Zn<sub>4</sub>HgS<sub>3</sub>Te<sub>2</sub> (space group Cm) was studied in r²SCAN, where its calculated maximum bandgap in the neighbourhood of the Fermi energy equals 1.110 eV and its calculated energy gap between occupied and unoccupied states equals 1.110 eV.